Simulation summary

| formula | space group | system | theory | remark | result |
|---|---|---|---|---|---|
| As2CsRh2 (101) surface | I4/mmm | film 7.7 angstroms in thickness | SevenNet-l3i5 (machine-learned potential) | - | specific surface energy 0.53 J m-2 |
| InGaZnO4 (IGZO) | R3m | manganese substituting for zinc (Mn_Zn), site fraction 1/4 | DFT (PBEsol) | - | total magnetic moment per cell 4.906 μ_B; largest local magnetic moment (spin contribution) 3.986 μ_B |
| LiNa4O5Sb | Cm | - | MACE-MPA-0 (machine-learned potential) | - | speed of sound (shear waves, polycrystal) 3.204 km s⁻¹; ΘD (elastic) 447.2 K |
| Ge9Si | I-4 | Sn substituting for Si, 1 in 4 | DFT (PBEsol) | - | substitutional energy 0.24 eV |
| NNbTi3 | Pm-3m | neutral interstitial niobium (Nb_i), 35-site supercell | DFT (r2SCAN) | - | electronic density of states near the Fermi level (within about 0.4 eV) 0.731 states/eV per atom |
| B-Nb2O5 | C2/c | Ge substituting for Nb, 1 in 8 | optB86b-vdW | doubtful: it includes the strain energy of another functional's geometry | substitutional energy 6.34 eV |
| Ti2AgAu3 | Imma | - | OFR2 | doubtful: it includes the strain energy of another functional's geometry | ΔEf -0.30 eV atom⁻¹ |
| Ag2Cr2S6Si (010) surface | C2/m | film 10.2 angstroms in thickness | r2SCAN+rVV10 | not the ground state | largest local magnetic moment (spin contribution) 2.855 μ_B |